[r2SCAN] lithium beryllium hydride LiBeH₃ in P1̄: heat of formation = -0.28 eV per atom
[HSE06] magnesium niobium nitride Mg₂NbN₃ in Cmc2₁: heat of formation = -1.06 eV per atom
[PBE] CaZrO2 in P63/mmc: heat of formation = -2.71 eV per atom
[r2SCAN+rVV10] Ag1 Bi1 O1 S1 in P4/nmm: heat of formation = -0.75 eV per atom
[r2SCAN] MoOs3 in P63/mmc: heat of formation = -0.05 eV per atom
[r2SCAN] Cs2Cu2ZrS4 in P42/mcm: heat of formation = -1.26 eV per atom
[r2SCAN] CsPO3 in Pbcm: heat of formation = -2.43 eV per atom; vs observed: CsPO3 (phase not stated): formation enthalpy = -296.7 kcal/mol (298 K)
[r2SCAN] As1 La2 Te1 in R3̄m: heat of formation = -1.90 eV per atom
[HSE06] CaThF6 in Fm-3m: heat of formation = -4.19 eV per atom
[r2SCAN] rubidium lanthanum platinum arsenide RbLa₂Pt₃As₃ in P6̄m2: heat of formation = -1.16 eV per atom
[r2SCAN] neptunium technetium boride NpTcB₄ in Cmmm: heat of formation = -0.62 eV per atom
[PBE] cesium molybdenum fluoride CsMoF₄ in Pmna: heat of formation = -2.46 eV per atom